Simulation summary

## CdCu2 (I41/amd)
GGA-PBEsol results
volume per atom: 14.2 Å³/atom

## GeSi3O8 (C2), neutral Li interstitial defect, 24 atoms per supercell, pure elements as reference
DFT-LDA results
remark: doubtful: it includes the strain energy of another functional's geometry
defect formation energy: -0.28 eV

## breithauptite (nickel antimonide)
GGA-PBEsol results
unit-cell parameter a: 3.914 Å
lattice parameter c: 5.078 Å
mass density: 8.896 g/cm^3
mean nearest-neighbour (NN) spacing: 2.565 Å
minimum interatomic distance: 2.539 Å
experiment: a = 3.946, c = 5.148 Å (breithauptite), density 8.74 g/cm³ (breithauptite, X-ray density)

## rutile (titanium dioxide), (1 1 0) face, t_film = 9.7 Å
PBE+U results
calculated VBM–CBM gap: 1.93 eV
experiment: bulk TiO2 (rutile, P42/mnm): band gap 3.0 eV (direct)